Calculated properties

crystal, space group, system, functional, remark, result
MgAl, -, "(11-20) film, about 9 Å thick ({110} on the underlying cubic axes), with In for the outermost Mg", LDA, doubtful, density of states within about 0.2 eV of the Fermi level 0.325 states/eV per atom
intermetallic TiNbMo2(010) surface, Imm2, t_film = 4.4 Å, LDA, -, density of states within about 0.2 eV of the Fermi level 1.263 states/eV per atom
epsilon-dititanium nitride(001) surface, P42/mnm, t_film = 4.5 Å, rVV10, -, density of states within about 0.2 eV of the Fermi level 1.026 states/eV per atom
Ni3Sb4 (nickel antimonide), C2/m, "(001) slab, t_film = 15.7 Å", PBEsol, -, density of states within about 0.2 eV of the Fermi level 0.536 states/eV per atom
Zr2TiNbN4 (zirconium titanium niobium nitride), C2/m, "(010) slab, t_film = 6.3 Å", PBEsol, -, density of states within about 0.2 eV of the Fermi level 0.493 states/eV per atom
intermetallic Nb2WMo(010) surface, Cmmm, t_film = 9.1 Å, WC, -, density of states within about 0.2 eV of the Fermi level 0.923 states/eV per atom
HfTiGe2Si2(100) surface, C2, t_film = 8.7 Å, revPBE, -, density of states within about 0.2 eV of the Fermi level 0.479 states/eV per atom
rutile vanadium dioxide(100) surface, -, t_film = 4.6 Å, r²SCAN, doubtful, density of states within about 0.2 eV of the Fermi level 0.977 states/eV per atom
MnP-type IrSi, Pnma, "(001) surface, 12.6 Å film", LDA, -, density of states within about 0.2 eV of the Fermi level 0.449 states/eV per atom
intermetallic AgCoAl(110) surface, I4mm, t_film = 10.2 Å, PBE, -, density of states within about 0.2 eV of the Fermi level 0.750 states/eV per atom
intermetallic PdHg, -, "(110) film, approximately 11 Å thick, with In on the outermost Hg sites", LDA, doubtful, density of states within about 0.2 eV of the Fermi level 0.372 states/eV per atom
TiTaO4, I-4m2, -, PBE, -, density of states within about 0.2 eV of the Fermi level 0.687 states/eV per atom; spin polarisation near the Fermi level 88.38 %; largest spin moment on one atom 0.582 μB
Heusler-type trimanganese silicide(110) surface, -, t_film = 8.0 Å, revPBE, doubtful, density of states within about 0.2 eV of the Fermi level 0.878 states/eV per atom; spin polarisation near the Fermi level 23.89 %; largest spin moment on one atom 2.393 μB
MoPAs(010) surface, Cmc21, t_film = 17.3 Å, PBEsol, -, density of states within about 0.2 eV of the Fermi level 0.311 states/eV per atom
intermetallic MnAu2Al(110) surface, Fm-3m, t_film = 6.8 Å, PBE, -, density of states within about 0.2 eV of the Fermi level 0.491 states/eV per atom; spin polarisation near the Fermi level -17.30 %; largest spin moment on one atom 3.946 μB
intermetallic CoAl2(001) surface, P2/m, t_film = 19.0 Å, RPBE, -, density of states within about 0.2 eV of the Fermi level 0.597 states/eV per atom